r2SCAN run on RbSrMg₄ (F4̄3m, no. 216), in the BaSrMg₄ lattice finished: computed band gap = 0.00 eV
PET-OMat-S+D3(BJ) (machine-learned potential) run on Ga₂AlP₃ (I4̄m2, no. 119), external pressure of 3 GPa finished: mean lattice thermal conductivity at 300 K = 50.13 W/(m K), lattice thermal conductivity across the c axis at 300 K = 54.07 W/(m K), mean lattice thermal conductivity at 300 K with a single isotope of each element = 51.53 W/(m K)
r2SCAN run on Ni2AlGa (P4/mmm), on the lattice of Pd2AlGa finished: net magnetic moment = 0.00 μB/atom
PBEsol run on MgMn₃SeSTe₂ (Pm, no. 6) (remark: not the ground state) finished: volume = 26.8 Å³/atom